## C at the Σ5 (310)[001] symmetric tilt grain boundary in bcc Nb, most stable interstitial site, one solute atom per 0.86 nm²
DFT (r2SCAN) results
remark: this method missed its lab check; the two sides sheared, so it depends on the coverage
energy change on moving the solute from an interstitial site in bulk Nb to the segregation site: -1.08 eV